r2SCAN meta-GGA predicts that MgGaGe (space group P4/nmm) has a width of the energy window where the principal components of Re ε differ in sign of 0.00 eV, a CIE 1976 a,b chroma of 2, a L* of 85, a CIELAB a* of 1, a b* of -2 and a lowest plasma energy ħω_p over all polarisations of 5.56 eV. r2SCAN+rVV10 gives Th2O2Te (space group I4/mmm) a width of the energy window where the principal components of Re ε differ in sign of 0.00 eV, a CIE 1976 a,b chroma of 10, a L* of 45, a CIELAB a* of 10, a b* of -3 and a lowest plasma energy ħω_p over all polarisations of 1.63 eV. r2SCAN meta-GGA predicts that CoPtO2 (space group P63/mmc) has a width of the energy window where the principal components of Re ε differ in sign of 1.03 eV, a CIE 1976 a,b chroma of 3, a L* of 71, a CIELAB a* of -2, a b* of -3 and a lowest plasma energy ħω_p over all polarisations of 0.10 eV. r2SCAN meta-GGA predicts that BaNb7O9 (space group P4/mmm) has a width of the energy window where the principal components of Re ε differ in sign of 0.01 eV, a CIE 1976 a,b chroma of 7, a L* of 73, a CIELAB a* of -2, a b* of 7 and a lowest plasma energy ħω_p over all polarisations of 1.54 eV. r2SCAN+rVV10 gives PdTl2Po2 (space group Pbam) a width of the energy window where the principal components of Re ε differ in sign of 0.00 eV, a CIE 1976 a,b chroma of 4, a L* of 75, a CIELAB a* of 3, a b* of 3 and a lowest plasma energy ħω_p over all polarisations of 2.05 eV. r2SCAN meta-GGA predicts that L12 Pd3Sn (space group Pm-3m) has a width of the energy window where the principal components of Re ε differ in sign of 0.00 eV, a CIE 1976 a,b chroma of 4, a L* of 86, a CIELAB a* of 0.00, a b* of 4 and a lowest plasma energy ħω_p over all polarisations of 2.17 eV. r2SCAN meta-GGA gives VReCo2B2 (space group Pmn2_1) a width of the energy window where the principal components of Re ε differ in sign of 0.00 eV, a CIE 1976 a,b chroma of 4, a L* of 82, a CIELAB a* of 3, a b* of 3 and a lowest plasma energy ħω_p over all polarisations of 1.58 eV. r2SCAN meta-GGA gives LuRu3C (space group Pm-3m) a width of the energy window where the principal components of Re ε differ in sign of 0.00 eV, a CIE 1976 a,b chroma of 6, a L* of 75, a CIELAB a* of -1, a b* of -6 and a lowest plasma energy ħω_p over all polarisations of 4.49 eV. r2SCAN meta-GGA predicts that BaGe2 (barium digermanide) (space group Fd-3m) has a width of the energy window where the principal components of Re ε differ in sign of 0.00 eV, a CIE 1976 a,b chroma of 10, a L* of 82, a CIELAB a* of 1, a b* of 10 and a lowest plasma energy ħω_p over all polarisations of 4.83 eV. r2SCAN meta-GGA gives CaInAl (space group Pnma) a width of the energy window where the principal components of Re ε differ in sign of 0.00 eV, a CIE 1976 a,b chroma of 3, a L* of 82, a CIELAB a* of -2, a b* of -2 and a lowest plasma energy ħω_p over all polarisations of 2.61 eV. r2SCAN meta-GGA predicts that Nb2Te (space group P4/nmm) has a width of the energy window where the principal components of Re ε differ in sign of 0.00 eV, a CIE 1976 a,b chroma of 6, a L* of 76, a CIELAB a* of 3, a b* of 6 and a lowest plasma energy ħω_p over all polarisations of 1.37 eV. r2SCAN meta-GGA gives Y4Ni2Zn3 (space group P2/m) a width of the energy window where the principal components of Re ε differ in sign of 0.00 eV, a CIE 1976 a,b chroma of 3, a L* of 78, a CIELAB a* of 1, a b* of 3 and a lowest plasma energy ħω_p over all polarisations of 2.82 eV. r2SCAN meta-GGA predicts that Na5Hg3 (space group P63/mcm) has a width of the energy window where the principal components of Re ε differ in sign of 0.00 eV, a CIE 1976 a,b chroma of 2, a L* of 91, a CIELAB a* of 0.00, a b* of -2 and a lowest plasma energy ħω_p over all polarisations of 3.78 eV. r2SCAN meta-GGA gives ScZrP (space group Pnma) a width of the energy window where the principal components of Re ε differ in sign of 0.00 eV, a CIE 1976 a,b chroma of 6, a L* of 76, a CIELAB a* of 2, a b* of 5 and a lowest plasma energy ħω_p over all polarisations of 2.01 eV. r2SCAN meta-GGA predicts that Nb5Ga3 (space group I4/mcm) has a width of the energy window where the principal components of Re ε differ in sign of 0.00 eV, a CIE 1976 a,b chroma of 1, a L* of 78, a CIELAB a* of -1, a b* of -1 and a lowest plasma energy ħω_p over all polarisations of 2.07 eV. r2SCAN meta-GGA predicts that tetragonal pentamolybdenum trisilicide (space group I4/mcm) has a width of the energy window where the principal components of Re ε differ in sign of 0.00 eV, a CIE 1976 a,b chroma of 4, a L* of 78, a CIELAB a* of 2, a b* of -3 and a lowest plasma energy ħω_p over all polarisations of 3.29 eV. r2SCAN meta-GGA gives ThAu2Ge2 (space group I4/mmm) a width of the energy window where the principal components of Re ε differ in sign of 0.00 eV, a CIE 1976 a,b chroma of 1, a L* of 80, a CIELAB a* of -1, a b* of 1 and a lowest plasma energy ħω_p over all polarisations of 3.53 eV. r2SCAN meta-GGA gives Na3SrNiGe (space group P4/nmm) a width of the energy window where the principal components of Re ε differ in sign of 0.00 eV, a CIE 1976 a,b chroma of 14, a L* of 85, a CIELAB a* of 1, a b* of 14 and a lowest plasma energy ħω_p over all polarisations of 2.75 eV. r2SCAN meta-GGA gives Ca2CdIn (space group Fm-3m) a width of the energy window where the principal components of Re ε differ in sign of 0.00 eV, a CIE 1976 a,b chroma of 7, a L* of 78, a CIELAB a* of 1, a b* of -7 and a lowest plasma energy ħω_p over all polarisations of 5.40 eV. r2SCAN meta-GGA predicts that cubic Laves phase LuIr2 has a width of the energy window where the principal components of Re ε differ in sign of 0.00 eV, a CIE 1976 a,b chroma of 1, a L* of 85, a CIELAB a* of 0.00, a b* of 0.00 and a lowest plasma energy ħω_p over all polarisations of 2.85 eV. r2SCAN meta-GGA predicts that CaMg2Pt2 (space group I4/mmm) has a width of the energy window where the principal components of Re ε differ in sign of 0.00 eV, a CIE 1976 a,b chroma of 3, a L* of 77, a CIELAB a* of -2, a b* of -2 and a lowest plasma energy ħω_p over all polarisations of 4.42 eV. r2SCAN meta-GGA gives SrPdZn (space group Pnma) a width of the energy window where the principal components of Re ε differ in sign of 0.00 eV, a CIE 1976 a,b chroma of 10, a L* of 83, a CIELAB a* of -4, a b* of 8 and a lowest plasma energy ħω_p over all polarisations of 3.85 eV. r2SCAN meta-GGA gives Pd3S8 (space group R-3) a width of the energy window where the principal components of Re ε differ in sign of 0.00 eV, a CIE 1976 a,b chroma of 22, a L* of 63, a CIELAB a* of 16, a b* of 15 and a lowest plasma energy ħω_p over all polarisations of 3.58 eV. r2SCAN meta-GGA predicts that Ta3Si2 (space group P4/mbm) has a width of the energy window where the principal components of Re ε differ in sign of 0.00 eV, a CIE 1976 a,b chroma of 6, a L* of 79, a CIELAB a* of -1, a b* of 6 and a lowest plasma energy ħω_p over all polarisations of 2.98 eV. r2SCAN meta-GGA gives MgGa3 (space group I4/mmm) a width of the energy window where the principal components of Re ε differ in sign of 0.00 eV, a CIE 1976 a,b chroma of 1, a L* of 95, a CIELAB a* of 0.00, a b* of 1 and a lowest plasma energy ħω_p over all polarisations of 8.21 eV. r2SCAN meta-GGA gives Ca2Au3 (space group I4/mmm) a width of the energy window where the principal components of Re ε differ in sign of 0.00 eV, a CIE 1976 a,b chroma of 7, a L* of 83, a CIELAB a* of -1, a b* of 7 and a lowest plasma energy ħω_p over all polarisations of 3.80 eV. r2SCAN meta-GGA gives CaMgCd4 (space group P6/mmm) a width of the energy window where the principal components of Re ε differ in sign of 0.00 eV, a CIE 1976 a,b chroma of 1, a L* of 89, a CIELAB a* of -1, a b* of -1 and a lowest plasma energy ħω_p over all polarisations of 6.24 eV. r2SCAN meta-GGA predicts that IrPdB (space group Fdd2) has a width of the energy window where the principal components of Re ε differ in sign of 0.00 eV, a CIE 1976 a,b chroma of 1, a L* of 76, a CIELAB a* of 1, a b* of 1 and a lowest plasma energy ħω_p over all polarisations of 2.72 eV. r2SCAN+rVV10 gives PdRhO2 (space group R-3m) a width of the energy window where the principal components of Re ε differ in sign of 0.56 eV, a CIE 1976 a,b chroma of 3, a L* of 66, a CIELAB a* of 3, a b* of 1 and a lowest plasma energy ħω_p over all polarisations of 0.25 eV. r2SCAN+rVV10 predicts that Y2C2I (space group C2/m) has a width of the energy window where the principal components of Re ε differ in sign of 0.34 eV, a CIE 1976 a,b chroma of 12, a L* of 64, a CIELAB a* of -1, a b* of 12 and a lowest plasma energy ħω_p over all polarisations of 1.63 eV. r2SCAN meta-GGA gives MoReB (space group Fmmm) a width of the energy window where the principal components of Re ε differ in sign of 0.00 eV, a CIE 1976 a,b chroma of 2, a L* of 80, a CIELAB a* of -2, a b* of -1 and a lowest plasma energy ħω_p over all polarisations of 5.25 eV. r2SCAN meta-GGA predicts that Cu5Zn4Ga (space group P4/mmm) has a width of the energy window where the principal components of Re ε differ in sign of 0.00 eV, a CIE 1976 a,b chroma of 10, a L* of 80, a CIELAB a* of 10, a b* of 0.00 and a lowest plasma energy ħω_p over all polarisations of 8.01 eV.